Calculated properties

Cr2Te4O11 in P21/c by r²SCAN -> heat of formation -1.5 eV per atom
Ba2NbAs3 in Pnma by r²SCAN+rVV10 -> heat of formation -1.1 eV per atom
Fe4Ni3Pt2 in I4/mmm by r²SCAN -> heat of formation -0.1 eV per atom
In8Ga3N11 in P21 by r²SCAN -> heat of formation -0.2 eV per atom
YTi5Pt5AuSnGe5 in Pmm2 by r²SCAN -> heat of formation -0.9 eV per atom
Hf3Hg2B4 in P-3m1 by r²SCAN -> heat of formation -0.7 eV per atom
LaSiO3F in P-62c by r²SCAN -> heat of formation -3.6 eV per atom
MgZrF6 in Fm-3m by r²SCAN -> heat of formation -4.0 eV per atom